Calculated properties

r2SCAN+D3(BJ) predicts that a 2D sheet of AlGeTe₃ (space group P-31m) (thickness 1 layer) has a heat of formation of -0.22 eV per atom.
MACE-MPA-0 (machine-learned potential) predicts that In₂ScLu₅O (space group I4mm) has a heat of formation of -0.91 eV per atom.
vdW-DF-C09 gives MgAg2GeO4 (space group I-4) a heat of formation of -1.39 eV per atom.
GGA-PBEsol gives Zr₃Y₄O₁₂ (space group P-1) a heat of formation of -3.67 eV per atom.
MS-B86bl gives Zn₃Pt₄Pd₄ (space group Cm) (remark: doubtful: it includes the strain energy of another functional's geometry) a heat of formation of -0.32 eV per atom.
r²SCAN predicts that Cd₄At₇Cl (space group P1) has a heat of formation of -0.89 eV per atom.
BEEF-vdW gives La2H4BrCl (space group P2/m) a heat of formation of -1.22 eV per atom.
PET-OMat-S (machine-learned potential) predicts that InIr₄Sc₅ (space group P4/mmm) has a heat of formation of -0.91 eV per atom.
GGA-PBEsol gives Fe4Pt2Pd5Ni5 (space group Cm) a heat of formation of -0.09 eV per atom.
r²SCAN gives Y₆SiTe₃S₂ (space group C2/m) a heat of formation of -1.77 eV per atom.
PET-MAD-S 1.6 (machine-learned potential) predicts that LiNa₄I₅ (space group Immm) has a heat of formation of -1.58 eV per atom.
rev-vdW-DF2 predicts that a 2D sheet of ZrSHCl (space group R3m) (thickness 1 layer) has a heat of formation of -1.43 eV per atom.
MACE-MPA-0 (machine-learned potential) gives AlCuCoRu (space group F-43m) a heat of formation of -0.12 eV per atom.
r2SCAN+SOC predicts that GaIn₃Sc₂N₆ (space group C2/m) (remark: doubtful: it includes the strain energy of another functional's geometry) has a heat of formation of -0.65 eV per atom.
r²SCAN predicts that Pd₃NiFeZr (space group R3m) has a heat of formation of -0.25 eV per atom.
PET-MAD-S 1.6 (machine-learned potential) gives Sc₈TeS₃ (space group I4mm) a heat of formation of -1.19 eV per atom.